Calculated properties

With LDA, we obtain for Al2Hf6Pt [P-62m, No. 189] (-0.8% uniaxial strain along [1-100]) a mean density of states in a window of roughly ±0.2 eV centred on EF of 0.910 states/eV per atom.
With LAK, we obtain for CuIn5Pd4 [P3m1, No. 156] (+2% biaxial strain in the (0001) plane) a mean density of states in a window of roughly ±0.2 eV centred on EF of 0.393 states/eV per atom.
With r²SCAN, we obtain for AuAg2Sn4 [C2/m] (-3% biaxial strain in the (001) plane) a mean density of states in a window of roughly ±0.2 eV centred on EF of 0.361 states/eV per atom, a strain energy of 12.64 meV per atom and an average in-plane stress (σxx + σyy)/2 (tensile > 0) of -2.415 GPa.
With r²SCAN, we obtain for Cd2Pb [Fm-3m, No. 225] (on the lattice of Mg2Pb) a mean density of states in a window of roughly ±0.2 eV centred on EF of 0.257 states/eV per atom and an average vF of 10.73 10⁵ m/s.
Calculations on Co5MoRhTa [P4/mmm, No. 123] with MGGAC (remark: doubtful: a missing or small moment may come from starting with too little spin, or none) yield a mean density of states in a window of roughly ±0.2 eV centred on EF of 0.801 states/eV per atom.
Calculations on Au3Co2Ti3 [P-62m, No. 189] (at 8 GPa) with rMS-RPBEl yield a mean density of states in a window of roughly ±0.2 eV centred on EF of 0.682 states/eV per atom.
With GGA-PBEsol, we obtain for Rh3Ti [Pm-3m, No. 221] (+5.4% shear strain between [110] and [001]) a mean density of states in a window of roughly ±0.2 eV centred on EF of 0.941 states/eV per atom, an average vF of 3.971 10⁵ m/s, a strain energy of 23.37 meV per atom and a stress in shear of 10.16 GPa.
With r²SCAN, we obtain for Al2Ga2N3P [R3m, No. 160] (-0.5% biaxial strain in the (0001) plane) a mean density of states in a window of roughly ±0.2 eV centred on EF of 0.077 states/eV per atom, a strain energy of 0.719 meV per atom and an average in-plane stress (σxx + σyy)/2 (tensile > 0) of -1.737 GPa.
Calculations on GeNbTa [P-62m, No. 189] with LDA yield a mean density of states in a window of roughly ±0.2 eV centred on EF of 0.915 states/eV per atom.
With PBEsol+SOC, we obtain for EuSe2 [P4/nmm] (on the lattice of LaSe2) a mean density of states in a window of roughly ±0.2 eV centred on EF of 1.877 states/eV per atom, a largest on-site spin moment of 6.297 μ_B and a maximum absolute m_orb over all atomic sites of 0.616 μ_B.
With GGA-PBEsol, we obtain for MoTa [Pm-3m, No. 221] a mean density of states in a window of roughly ±0.2 eV centred on EF of 0.593 states/eV per atom and an average vF of 8.002 10⁵ m/s.
Calculations on CaPd3Si2 [P6/mmm, No. 191] with GGA-PBEsol yield a mean density of states in a window of roughly ±0.2 eV centred on EF of 0.542 states/eV per atom, a G_Hill of 56.06 GPa, a Hill-averaged Young's modulus of 147.6 GPa, a second-order elastic constant C11 of 180.4 GPa, a second-order elastic constant C12 of 83.98 GPa and a second-order elastic constant C13 of 110.5 GPa.
With GGA-PBEsol, we obtain for HfMoN2Zr [Cm, No. 8] a mean density of states in a window of roughly ±0.2 eV centred on EF of 0.322 states/eV per atom.
With GGA-PBEsol, we obtain for CoNi4Pd2 [Imm2, No. 44] (on the lattice of Fe2CoNi4) a mean density of states in a window of roughly ±0.2 eV centred on EF of 1.221 states/eV per atom, a DOS spin polarization near EF of -69.71 % and a largest on-site spin moment of 1.772 μ_B.
With GGA-PBEsol, we obtain for CFe2RuZn [P4/mmm, No. 123] a mean density of states in a window of roughly ±0.2 eV centred on EF of 0.670 states/eV per atom, a DOS spin polarization near EF of -48.67 %, a G_Hill of 115.0 GPa, a Hill-averaged Young's modulus of 296.0 GPa, a second-order elastic constant C11 of 426.8 GPa and a second-order elastic constant C12 of 126.4 GPa.
Calculations on MgRh4TiZn2 [P4/mmm, No. 123] (+3.6% shear strain between [100] and [001]) with MGGAC yield a mean density of states in a window of roughly ±0.2 eV centred on EF of 0.351 states/eV per atom.
Calculations on PdTi5 [P4/mmm, No. 123] with LAK yield a mean density of states in a window of roughly ±0.2 eV centred on EF of 1.054 states/eV per atom.
Experimentally, Mn3Si (Heusler type, Fm-3m) at ambient pressure has an ordered moment of 0.2 μB (for Mn, Mn II site, approximate). Calculations on Mn3Si [Pm-3n, No. 223] (at 6 GPa) with HISS yield a mean density of states in a window of roughly ±0.2 eV centred on EF of 0.333 states/eV per atom, a DOS spin polarization near EF of -0.97 % and a largest on-site spin moment of 4.091 μ_B.
Calculations on Pt5GaAs [P4/mmm] with rVV10 yield a mean density of states in a window of roughly ±0.2 eV centred on EF of 0.196 states/eV per atom.
With LDA, we obtain for Co2Pt2Ni3 [C2/m] a mean density of states in a window of roughly ±0.2 eV centred on EF of 1.168 states/eV per atom, a DOS spin polarization near EF of -58.16 % and a largest on-site spin moment of 1.698 μ_B.
Calculations on AgCrHf2 [P4/mmm, No. 123] with WC yield a mean density of states in a window of roughly ±0.2 eV centred on EF of 0.942 states/eV per atom and an average vF of 3.190 10⁵ m/s.
With r²SCAN, we obtain for Cu2HgS3SnTe [Cm, No. 8] (+1.8% shear strain between [001] and [010]) (remark: doubtful: the average over energy may be far from the value at the Fermi level itself, and can even change the other way) a mean density of states in a window of roughly ±0.2 eV centred on EF of 0.035 states/eV per atom.
Calculations on Al4CoNiW2 [P4/mmm, No. 123] with HSE06 yield a mean density of states in a window of roughly ±0.2 eV centred on EF of 0.218 states/eV per atom.
With LDA, we obtain for HfMnIr2Co2Ga2 [P-4m2] a mean density of states in a window of roughly ±0.2 eV centred on EF of 0.371 states/eV per atom, a DOS spin polarization near EF of -12.81 %, a largest on-site spin moment of 2.922 μ_B and an orbital contribution to the magnetic moment of the most magnetic element of 0.055 μ_B.